Computed values

Crystal & Symmetry & System & experiment & Method & Remark & Result \\
\hline
lithium tetrafluoronickelate(II) (Li$_2$NiF$_4$) & Imma & - & Li2NiF4 (inverse spinel, Fd-3m): density 3.44 g/cm³ & r²SCAN+U & - & density 3.49 g/cm³; energy above competing phases 6 meV/atom \\
fluorite-type niobium dihydride & Fm$\bar{3}$m & - & - & r2SCAN meta-GGA & - & phonon-limited resistivity at 300 K along the best direction in r2SCAN 13.47 μΩ cm; ratio of the highest to the lowest resistivity by direction in r2SCAN 1; phonon-limited resistivity at 77 K by Ziman's formula in r2SCAN 1.73 μΩ cm; rise of the phonon-limited resistivity with temperature at 300 K 0.39 % per K; Drude lifetime of the electrons at 300 K in r2SCAN 9.9 fs; plasma energy in r2SCAN 6.06 eV \\
BiTaS2 & P63/mmc & - & - & r2SCAN meta-GGA & - & density 8.67 g/cm³; states at Fermi level 0.20 per eV per atom \\
NbCBr & Pmmn & - & - & r²SCAN+D4 & - & formation energy -0.53 eV per atom \\
CaCCl & C2/m & - & - & r2SCAN meta-GGA & - & formation energy -1.43 eV per atom \\
Ti3Mo2Si3C & P63/mcm & - & - & r2SCAN meta-GGA & - & volume 13.5 Å³ per atom \\
NaSrSb & Pnma & - & - & GW (G0W0 from r²SCAN) & - & computed band gap 2.16 eV \\
Sr$_2$LaP$_2$ & P$\bar{3}$m1 & - & - & optB86b-vdW & - & formation energy -1.17 eV per atom \\
Tc2OsC & P-6m2 & - & - & r2SCAN meta-GGA & - & magnetic moment 0.00 μB per atom \\
La2AcIn & P4/mmm & - & - & isotropic Eliashberg theory in r²SCAN & - & superconducting temperature by isotropic Eliashberg theory in r2SCAN 12.9 K \\
PbGe$_2$Se$_3$ & Cc & - & - & r²SCAN+rVV10 & - & computed band gap 1.18 eV \\
HfMoSb & I4/mmm & - & - & r2SCAN meta-GGA & - & formation energy -0.37 eV per atom \\
tetragonal zircon bismuth vanadate & - & gap: own, wavelength: 589, thickness: 500 & - & r²SCAN with independent particles and r²SCAN's gap, where absorption reaches 1 per μm & - & photon energy at which absorption reaches 1 per μm 2.87 eV \\
Ca$_6$GeN$_2$Se & Cmmm & - & - & r2SCAN meta-GGA & - & electron mass in the lightest direction 0.16 mₑ; electron mass in the heaviest direction 0.83 mₑ; density-of-states mass of the electrons 0.35 mₑ; electrons' distance to the next band at their edge 0.18 eV; electrons' least distance to the next band, among the states near their edge 0.13 eV; hole mass in the lightest direction 0.14 mₑ \\
LiZr$_2$N$_3$ & C2/m & - & - & r2SCAN meta-GGA & - & formation energy -1.66 eV per atom \\
barium carbonate (BaCO$_3$) & P6$_3$mc & - & BaCO3 (Pnma): formation enthalpy -1216 kJ/mol, or -2.521 eV/atom (298 K) & DFT (PBE) & - & formation energy -2.27 eV per atom \\
In$_2$Bi & Imma & - & - & r2SCAN meta-GGA & - & formation energy 0.05 eV per atom \\
Ni$_5$Be$_2$H$_2$ & I$\bar{4}$m2 & - & - & r2SCAN meta-GGA & the magnetic order is undecided & magnetic moment 0.00 μB per atom \\
YZn$_{12}$ & I4/mmm & - & - & DFT (PBE) & - & spin polarisation of the current, negative for the minority spin 0.0 %; difference between the highest and the lowest plasma frequency 1.74 eV \\
RbCdAs & P4/nmm & - & - & r²SCAN+rVV10 & - & magnetic moment 0.00 μB per atom \\
V$_3$MoP$_4$ & P$\bar{6}$m2 & - & - & r2SCAN meta-GGA & - & phonon-limited resistivity at 300 K 29.1 μΩ cm \\
SrAl4 & I4/mmm & - & - & r2SCAN meta-GGA & - & volume 22.2 Å³ per atom \\
CaC & Cmcm & - & - & r2SCAN meta-GGA & - & formation energy 0.15 eV per atom \\
NOF3 & R3m & - & - & r²SCAN+D4 & - & computed band gap 6.18 eV \\